Calculated properties

Formula	Symmetry	System	Theory	Result
Pt5In	-	(010) thin film, about 8 Å thick ({110} on the underlying cubic axes), with Pd for the outermost Pt	MS-PBEl	WF 4.52 eV
BaClBr	Pnma, no. 62	neutral Ba vacancy (V_Ba), 24-atom cell, from the pure elements	SevenNet-l3i5 (machine-learned potential)	formation enthalpy 7.42 eV